Calculated properties

| Formula | Space group | System | Functional | Result |
|---|---|---|---|---|
| Ni4PtFe3 | I4/mmm | - | PBEsol+DMFT | highest long-lived on-site d-electron moment in the paramagnetic (PM) phase 2.529 μB; max. instantaneous d moment 2.757 μB |
| (100) Pd3Mo surface | I4/mmm | film 7.7 angstroms in thickness | LDA | DOS near E_F (about ±0.2 eV) 1.042 states/eV per atom |
| Sn3Au5In6Ag | P1 | neutral antisite tin on the gold sublattice (next to 1 Ag, 6 In and 1 Sn), 30-atom cell, chemical potentials of the pure elements | SevenNet-0 (machine-learned potential) | formation enthalpy 0.72 eV |
| Ru5Cr8 | - | (10-11) thin film, ca. 8 Å thick | r2SCAN | workfunction 4.45 eV |